Calculated properties

formula	symmetry	system	method	remark	isotropic ²⁷Al hyperfine coupling a [MHz]	axial ²⁷Al hyperfine coupling b (A∥ = a + 2b) [MHz]
wurtzite AlN	P63mc	Hf on Al's site next to Zr on Al's site, charge 0, spin 1, about Cs symmetry, nucleus: Al with 4 N at 1.87 to 1.92 Å, 4.67 Å from the atom with the most spin	r2SCAN on HSE06 geometries	the ground state is unsure; the isotropic part lacks core polarization	9.67	0.53
alpha-Al2O3	R-3c	Si on Al's site next to Zr on Al's site, charge +1, spin 1/2, about C1 symmetry, nucleus: Al with 6 O at 1.83 to 2.03 Å, 3.53 Å from the atom with the most spin	DD-PBE0 on HSE06 geometries	this charge is never the stable one; the isotropic part lacks core polarization	25.1	1.32